With SCAN, we obtain for a P dopant on a Si site (next to 4 Si) in ordered Sn0.25Si0.75 (#160) (1 in 21) (remark: doubtful: it includes the strain energy of another functional's geometry) a ΔE_sub of 0.7 eV.
With PET-OMAD-S (machine-learned potential), we obtain for the (11-20) facet of TaTiC2 (#166) (9.3 Å film) a surface formation energy of 3.9 J/m^2.